compound & space group & case & functional & remark & result & measured \\
\hline
SrCaMg$_2$Zn$_2$Ge$_4$ & C222 & - & DFT (r2SCAN) & - & calculated VBM–CBM gap 0.00 eV & - \\
Zr$_8$C$_4$O & P$\bar{4}$m2 & neutral Zr-site vacancy (site 1 of 4), calculated in a cell of 26 atoms & optPBE-vdW & - & density of states within about 0.4 eV of the Fermi energy 0.565 states/eV per atom & - \\
Pd3Mg & Fmmm & - & DFT (PBEsol) & - & density of states within about 0.4 eV of the Fermi energy 0.811 states/eV per atom; shear modulus (VRH average) 52.05 GPa; Young's modulus (Voigt–Reuss–Hill average) 140.1 GPa; Poisson's ratio from the Hill-averaged bulk and shear moduli 0.346; polycrystalline longitudinal elastic wave velocity v$_l$ 4.814 km/s; polycrystalline transverse sound velocity 2.336 km/s & - \\
YHBrI & P$\bar{3}$m1 & 2D slab, 1 monolayer & r2SCAN+D3(BJ) & - & calculated lowest direct bandgap 3.929 eV & - \\
orthorhombic BaTiO$_3$ & - & - & r2SCAN-L & - & calculated maximum gap around the Fermi energy 2.283 eV; calculated energy of the lowest unoccupied state relative to the highest occupied state 2.283 eV & BaTiO3 (P4mm): band gap 3.2 eV (undoped) \\
PbHfO$_3$ & R$\bar{3}$ & (11$\bar{2}$0) surface plane, slab thickness = 11.3 Å & DFT (PBEsol) & - & IP 5.92 eV & - \\
AgIn$_5$S$_4$Se$_4$ & P$\bar{4}$2m & In-site Al (next to 2 S and 2 Se), 1 out of 10 & AM05 & doubtful: it includes the strain energy of another functional's geometry & ΔE$_{sub}$ -0.79 eV & - \\
Mg$_2$Hg$_2$SeTe$_3$ & Cm & - & DFT (PBEsol) & - & atomic volume 32.4 Å³ per atom & - \\